low-density a-InGaZnO4 model with ρ = 5.53 g·cm⁻³, O atom (bonded to 2 In and 1 Zn; 2.87 Å from the defect) at an O vacancy holding one H (charge +1; as H on metal; the missing O was bonded to 2 In and 1 Zn; nearest metals In at 2.1 Å, In at 2.1 Å, Zn at 2.7 Å, Zn at 3.6 Å and Zn at 3.6 Å) by HSE06 on r2SCAN geometries (remark: such values missed their lab check; a learned potential made the glass) => C_Q (e²qQ/h) of ¹⁷O 4.39 MHz
amorphous In-Ga-Zn oxide (In:Ga:Zn = 2:1:1), O atom (bonded to 2 In and 1 Ga; to 2 In, 1 Ga and 1 Zn without the defect; 1.36 Å from the defect) at interstitial H (charge -1; as a hydroxyl; nearest metals Zn at 2.1 Å, Zn at 2.3 Å, Ga at 2.3 Å, In at 2.7 Å and In at 3.0 Å) by LAK on r2SCAN geometries (remark: such values missed their lab check; a learned potential made the glass; it may ionize in a larger cell; metals trap two of the electrons, and in HSE06 such forms are almost never as stable as charge +1) => C_Q (e²qQ/h) of ¹⁷O -2.19 MHz
amorphous 1:1:2 indium-gallium-zinc oxide, O atom (bonded to 2 In and 2 Zn; 2.77 Å from the defect) at interstitial H (charge +1; as a hydroxyl; nearest metals Zn at 2.5 Å, Zn at 2.6 Å, Zn at 2.6 Å, Zn at 2.9 Å and Zn at 3.0 Å) by HSE06 on r2SCAN geometries (remark: such values missed their lab check; a learned potential made the glass; includes a lasting rearrangement of the glass) => C_Q (e²qQ/h) of ¹⁷O -3.44 MHz
non-crystalline In2O3, O atom (bonded to 4 In; 3.57 Å from the defect) at an O vacancy holding two H (charge +2; as one H on metal and a hydroxyl; the missing O was bonded to 4 In; nearest metals In at 2.0 Å, In at 2.3 Å, In at 2.4 Å, In at 3.0 Å and In at 3.7 Å) by HSE06 on r2SCAN geometries (remark: such values missed their lab check; a learned potential made the glass) => C_Q (e²qQ/h) of ¹⁷O 2.81 MHz